La4NiSn (P21/m), 119Sn Mössbauer spectrum
functional: r2SCAN meta-GGA
Sn isomer shift relative to CaSnO<sub>3</sub> or SnO<sub>2</sub>: 1.88 mm/s
quadrupole splitting ΔE<sub>Q</sub> of Sn: 0.46 mm/s
tin electric field gradient (V<sub>zz</sub>): -5.41 ×10²¹ V/m²
quadrupole asymmetry parameter for tin: 0.34

CoZrMg (Cmcm)
functional: r2SCAN + spin-orbit coupling
μ<sub>orb</sub> of Zr (spins ∥ b): -0.010 μB
μ<sub>orb</sub> of Co (spins ∥ b): 0.040 μB

NiMnSrP<sub>2</sub> (I-4m2)
functional: r2SCAN + spin-orbit coupling
orbital moment per Ni atom (M ∥ a): 0.027 μB

AuCoF<sub>5</sub> (C2/c)
functional: r2SCAN+U
hull distance: 17 meV atom⁻¹

Ni<sub>3</sub>Mn<sub>2</sub>VP<sub>6</sub>O<sub>24</sub> (P1)
functional: r2SCAN+U
width of the fully spin-polarized energy window below the VBM: 0.17 eV
absolute difference between majority- and minority-spin CBM energies: 1.17 eV

Au<sub>2</sub>Ag<sub>4</sub>Sr<sub>3</sub> (C2/m), 197Au Mössbauer spectrum
functional: r2SCAN meta-GGA
quadrupole splitting ΔE<sub>Q</sub> of Au: 2.46 mm/s
gold electric field gradient (V<sub>zz</sub>): 23.2 ×10²¹ V/m²
quadrupole asymmetry parameter for gold: 0.07

SrZr<sub>4</sub>As<sub>6</sub>O<sub>24</sub> (R-3), holes
functional: HSE06 + spin-orbit coupling
remark: The holes are so heavy that they may hop rather than move in bands, which the calculation assumes
maximum S²σ/τ at 300 K: 2.8 ×10¹⁰ W/(m K² s)
maximum S²σ/τ at 600 K: 2.8 ×10¹⁰ W/(m K² s)
maximum S²σ/τ at 900 K: 3.3 ×10¹⁰ W/(m K² s)

Y2Ir2Si (C2/c), 193Ir Mössbauer spectrum
functional: r2SCAN meta-GGA
quadrupole splitting ΔE<sub>Q</sub> of Ir: 6.17 mm/s
iridium electric field gradient (V<sub>zz</sub>): 35.1 ×10²¹ V/m²
quadrupole asymmetry parameter for iridium: 0.94